Calculated properties

| Crystal | Symmetry | Case | Theory | Calculated E_gap [eV] | experiment |
|---|---|---|---|---|---|
| Ni8As2P | C2/m | under biaxial strain of -1.6% in the (001) plane | HISS | 0.00 | - |
| MgIn2Se2Te2 | C2 | -3.6% biaxial strain in the (001) plane | DFT-HSE06 | 1.72 | - |
| Ba4N2HCl | R-3m | - | DFT-PBEsol | 0.94 | - |
| ZrVSi2O7 | C2 | magnetic ordering: ferromagnetic | DFT-PBEsol | 0.54 | - |
| GaB4N3P2 | R3m | - | evGW@r²SCAN | 1.61 | - |
| ScFeSb | P6_3mc | ferromagnetic (11-20) sheets with alternating magnetization | DFT-PBEsol | 0.00 | - |
| gray As | R-3m | +2.4% biaxial strain in the (0001) plane | PBEsol+D3(BJ) | 0.00 | unstrained As (grey amorphous): band gap = 1.2 eV (300 K) |
| Mo3B4 | Immm | - | WC | 0.00 | - |
| RbPbBr3 | R-3c | - | r²SCAN+SOC | 1.36 | - |
| CuO | P63mc | - | DFT-HSE06 | 0.00 | - |
| ZrIr2Si | Cmcm | - | vdW-DF-cx | 0.00 | - |
| SrCaPd8Sn4 | I422 | - | N12-SX | 0.00 | - |